Compound; System; Functional; Remark; d_min(Ir–Ir) [Å]; Longest Ir–Ir bond length [Å]; Interatomic distance of the Ir-O bond (substrate to adsorbate) [Å]
bare Ir(111) surface; "surface Ir atom (bonded to 9 Ir, and to O of the adsorbate; level with the adsorbate-free surface's top heavy atom) beside intact adsorbed COS, coverage 0.98 per nm²"; r2SCAN+rVV10; at best metastable, as a reacted form is lower; 2.64; 2.79; 2.26